DFT results

AlGa2N3 [P6_3mc, #186] | PBEsol | energy per atom referenced to the P3m1-ordered phase with 17% unlike pairs 1.039 meV/atom
ZnMgO2 [P3m1, #156], P3m1 order with 33% unlike pairs | PBEsol+D3 | energy per atom referenced to the P3m1-ordered phase with 17% unlike pairs -1.696 meV/atom